Simulation summary

Crystal, Symmetry, System, Theory, Result
stannite Cu₂ZnGeSe₄, -, -1% biaxial strain in the (001) plane, LDA, "energy relative to the unstrained cell 1.187 meV/atom; mean in-plane stress, positive in tension -0.870 GPa"
Li3YSc2S3Te3, P31m, +1.6% biaxial strain in the (10-10) plane, r2SCAN, "energy relative to the unstrained cell 3.346 meV/atom; mean in-plane stress, positive in tension 1.329 GPa"
PbSi₅, C2/m, +2.4% biaxial strain in the (001) plane, PBEsol, "energy relative to the unstrained cell 12.86 meV/atom; mean in-plane stress, positive in tension 3.682 GPa"
Ge2Sn3, R3m, +3% biaxial strain in the (0001) plane, PBEsol, "energy relative to the unstrained cell 16.77 meV/atom; mean in-plane stress, positive in tension 2.855 GPa"
Hg₃Zn₂Te₅, I4̄m2, -2.4% uniaxial strain along [001], Stillinger-Weber (force field), "energy relative to the unstrained cell 2.045 meV/atom; uniaxial stress, positive in tension -0.855 GPa"
ScInAl₂N₄, P4̄m2, +0.8% biaxial strain in the (001) plane, SCAN, "energy relative to the unstrained cell 0.416 meV/atom; mean in-plane stress, positive in tension 1.441 GPa"
zinc-blende GaN, F4̄3m, +2.25% uniaxial strain along [111], PBEsol, "energy relative to the unstrained cell 6.237 meV/atom; uniaxial stress, positive in tension 7.892 GPa"
CoB, Pnma, -0.8% biaxial strain in the (001) plane, HISS, "energy relative to the unstrained cell 1.782 meV/atom; mean in-plane stress, positive in tension -4.990 GPa"
CdMg₄S₄Se, I4̄m2, -1.5% biaxial strain in the (110) plane, r2SCAN, "energy relative to the unstrained cell 1.830 meV/atom; mean in-plane stress, positive in tension -0.834 GPa"
RbHgScF₆, P312, -1.2% uniaxial strain along [11-20], PET-OMat-S+D3(BJ) (machine-learned potential), "energy relative to the unstrained cell 0.214 meV/atom; uniaxial stress, positive in tension -0.276 GPa"
GaAlB₂Sb₄, Pmm2, +3% biaxial strain in the (001) plane, PBEsol, "energy relative to the unstrained cell 14.30 meV/atom; mean in-plane stress, positive in tension 3.273 GPa"
Mg₃Zn₂O₅, C2/m, +1.5% biaxial strain in the (010) plane, r²SCAN+D3(BJ), "energy relative to the unstrained cell 4.940 meV/atom; mean in-plane stress, positive in tension 5.546 GPa"
Zr₃AgZn₂, P4/mmm, -0.8% biaxial strain in the (001) plane, PET-MAD-S 1.6 (machine-learned potential), "energy relative to the unstrained cell 0.281 meV/atom; mean in-plane stress, positive in tension -0.312 GPa"
InGa₂TeSe₂, P3m1, +1.2% biaxial strain in the (0001) plane, MACE-MPA-0+D3(BJ) (machine-learned potential), "energy relative to the unstrained cell 2.127 meV/atom; mean in-plane stress, positive in tension 0.998 GPa"
Sr₂P₂O₇, C2/m, +1.12% shear strain between [001] and [010], r2SCAN, energy relative to the unstrained cell 0.176 meV/atom; shear stress 0.342 GPa
Ga₄Al₂P₃As₃, P4̄m2, "+4.5% uniaxial strain along [100], other dimensions held", PET-OMat-S (machine-learned potential), "energy relative to the unstrained cell 17.46 meV/atom; uniaxial stress, positive in tension 5.383 GPa"
Cs₅H₃F₂, C2/m, +2.4% biaxial strain in the (001) plane, PBEsol, "energy relative to the unstrained cell 2.935 meV/atom; mean in-plane stress, positive in tension 0.664 GPa"
rhombohedral LaFeO₃, -, -2% uniaxial strain along [0001], PET-OMat-S (machine-learned potential), "energy relative to the unstrained cell 3.324 meV/atom; uniaxial stress, positive in tension -4.361 GPa"
K₂Te, Fm3̄m, +1.5% uniaxial strain along [001], r2SCAN, "energy relative to the unstrained cell 0.570 meV/atom; uniaxial stress, positive in tension 0.283 GPa"
BaIrRhO6, P312, -1% uniaxial strain along [0001], HSE06, "energy relative to the unstrained cell 0.398 meV/atom; uniaxial stress, positive in tension -0.856 GPa"
SiO₂, C2, -1.5% uniaxial strain along [100], r2SCAN, "energy relative to the unstrained cell 0.738 meV/atom; uniaxial stress, positive in tension -0.904 GPa"
stannite Cu₂CdSnSe₄, I4̄2m, +3% uniaxial strain along [001], r2SCAN, "energy relative to the unstrained cell 2.554 meV/atom; uniaxial stress, positive in tension 1.164 GPa"
Ba₂GaNbO₆, Fm3̄m, +3% biaxial strain in the (111) plane, CHGNet 0.3.0 (machine-learned potential), "energy relative to the unstrained cell 19.03 meV/atom; mean in-plane stress, positive in tension 7.176 GPa"
K2NiF4-type Ca2SiO4, I4/mmm, "+3% biaxial strain in the (100) plane, other dimensions held", SOGGA, "energy relative to the unstrained cell 20.67 meV/atom; mean in-plane stress, positive in tension 10.10 GPa"